DFT results

Formula & Case & Theory & Remark & E$_{A}$ (Arrhenius) for volatile product desorption at 250 °C [eV] & lg(k$_{des}$/s⁻¹) for gaseous product desorption, T = 250 °C \\
\hline
amorphous SiO$_{2}$ with 4.1×10¹⁴ OH/cm² & reaction O-H* + ZrCl4 → O-ZrCl3* + HCl, 1.45 nm² cell, gas at 10 Pa & transition-state theory on HSE06-D3(BJ)//r²SCAN+rVV10 & not checked against measurements; one patch of a glass that a learned potential made; the slab has a lower form & 0.35 & 12.2 \\